DFT results

fcc Ir Σ9 (221)[1-10] symmetrical tilt grain boundary containing Mn, sitting substitutionally on Ir positions, solute excess counted as 4.51 solute atoms per nm² by PBEsol + Landauer transport (remark: the same calculation in r2SCAN missed its lab check on pure metals' clean boundaries; what a magnetic solute adds depends strongly on the functional; may not be converged) → RA_doped − RA_clean 0.135 fΩ m², specific resistance 0.745 fΩ m², mean electron reflection probability 59.5 %, specific Landauer conductance (per unit area) 0.7989 ×10¹⁵ S/m²
aqueous-phase H<sub>3</sub>O⁺-promoted hydrolysis of the Si–O linkage in a Si(NHSiH<sub>3</sub>)<sub>2</sub>(OH)-OSiH<sub>3</sub> cluster representing silicon oxynitride, associative pathway, 3 additional explicit waters, etchant concentration 1 mol/L by ωB97M-V/SMD//B3LYP-D4 (remark: this method missed its lab check) → gas-phase electronic contribution to the activation free energy at 25 °C -44.8 kJ/mol, continuum solvation term of the activation Gibbs energy ΔG‡ at 25 °C 23.3 kJ/mol, zero-point vibrational energy (ZPVE) contribution to the Gibbs energy of activation at 25 °C 15.8 kJ/mol, thermal enthalpy contribution to the Gibbs free energy of activation at 25 °C -9.5 kJ/mol, activation entropy term −TΔS‡ at 25 °C 75.6 kJ/mol